DFT results

compound	space group	case	theory	result
SrAl₂As₂O₇	No. 155	-	DFT (r2SCAN)	compression modulus 72 GPa
Al₄SiC₄	No. 186	-	DFT (r2SCAN)	κ_L along a at 300 K (BTE, r2SCAN) 32.24 W/(m·K); κ_ph(300 K) parallel to b from the Peierls–Boltzmann equation at the r²SCAN level 32.24 W/(m·K); κ_L,c(300 K) from DFT (r2SCAN) + phonon BTE 19.92 W/(m·K); Λ at κ_cum/κ_L = 0.5 (r2SCAN phonon BTE, 300 K) 47.3 nm; direction-averaged phonon thermal conductivity of the isotopically pure crystal at 300 K from the Boltzmann transport equation with r2SCAN 28.35 W/(m·K); four-phonon scattering rate of heat-carrying phonons normalized to their total rate at 300 K (Boltzmann equation, r2SCAN functional) 3.7 %
Mn₃P	No. 82	-	DFT (r2SCAN)	largest atomic magnetic moment 3.41 μB; magnetic polarization J 0.00 T; Fermi-level spin polarization magnitude 0.00 %; FM stabilisation energy against the most favourable competing order -56 meV per magnetic atom
Zr₄PbC₃	No. 166	-	DFT (r2SCAN)	G-modulus 92 GPa; elastic modulus (E) 231 GPa
Ta₂NiSe₇	No. 12	-	r²SCAN+rVV10	average volume per atom 21.6 A^3/atom
Ca₃N	No. 193	-	r²SCAN+rVV10, for the best-conducting or the mean polarisation	energy of the first plasmon for the polarisation of highest conductivity or averaged over polarisations 2.12 eV
NpBi₃	No. 221	-	DFT (r2SCAN)	redness minus yellowness (a* − b*) -2.7
ZrNb2C2	Immm	-	DFT (r2SCAN)	formation energy -0.74 eV atom⁻¹
RaSr₃Ti₄O₁₂	No. 107	-	r²SCANh	net spin moment 0.00 μB per atom
ScCrC₂	No. 194	(101̄2) surface plane	DFT (r2SCAN)	surface energy per unit area 2.07 J/m2
LuAlO3	Pnma	-	hybrid DFT (HSE06)	computed VBM–CBM gap 7.76 eV
S₄N₄ (tetrasulfur tetranitride)	No. 121	-	hybrid DFT (HSE06)	computed VBM–CBM gap 2.94 eV